Q: What does rVV10 give for Hf3S4Se2 [P3m1]?
A: The shear modulus (Hill average) is 24.54 GPa, the Young's modulus (Hill average) is 60.69 GPa, the elastic constant C11 is 129.3 GPa, the elastic constant C12 is 26.36 GPa and the elastic constant C13 is 11.05 GPa.

Task: estimate the MACE-MPA-0 (machine-learned potential) result for YLaNa2Se4 [P2/m].
Answer: shear modulus (Hill average) 20.13 GPa, Young's modulus (Hill average) 50.18 GPa, Poisson's ratio (Hill average) 0.246, longitudinal speed of sound in a polycrystal 3.683 km/s, transverse speed of sound in a polycrystal 2.136 km/s and elastic Debye temperature 233.1 K

Task: estimate the AM05 result for magnesium hafnate [R-3].
Answer: shear modulus (Hill average) 78.66 GPa, Young's modulus (Hill average) 202.0 GPa, elastic constant C11 300.7 GPa, elastic constant C12 136.4 GPa and elastic constant C13 80.35 GPa

Q: What does LDA give for Y2O2BrI [P4mm]?
A: The shear modulus (Hill average) is 28.44 GPa, the Young's modulus (Hill average) is 69.24 GPa, the elastic constant C11 is 152.1 GPa, the elastic constant C12 is 35.90 GPa and the elastic constant C13 is 18.66 GPa.